| Formula | Space group | System | Theory | Remark | Result |
|---|---|---|---|---|---|
| O₈Ta₂Zn₃ | C2/c | - | mBEEF | doubtful: it includes the strain energy of another functional's geometry | formation energy from the elements -2.40 eV/atom |
| Cd₃S₆Te₂Zn₅ | P3m1 | P substitutional on S (site 2 of 6), 1-in-18 replacement | r2SCAN+D4 | - | substitution energy E_sub 2.31 eV |
| Au6Ag5Sn | C2/m | (010) surface, 8.7 Å film | PBEsol | - | average DOS within approximately ±0.2 eV of the Fermi level 0.321 states/eV per atom |
| AuCs₅O₂Se | P4/mmm | neutral Se on the Au site, supercell size: 36 atoms | r2SCAN+D4 | - | net spin magnetization integrated over the cell 1 μ_B; largest on-site spin moment 0.259 μ_B |
| IrMgP | P2₁/c | - | PBEsol | - | lowest Γ-point phonon frequency excluding acoustic modes (imaginary reported as negative) 67.18 cm⁻¹ |
| GeNi₃(100) surface | I4/mmm | 3.6 Å thick | LDA | doubtful: it includes the strain energy of another functional's geometry | surface energy 2.40 J m⁻² |
| O₆SrV₂(001) surface | C2/c | 5.6 Å thick | PBEsol | - | surface energy 0.35 J m⁻² |
| Ti3Ir2Sn3 | P-62m | Sc substituting for Ti, 1 in 9 | HSE06 | - | substitution energy E_sub -0.60 eV |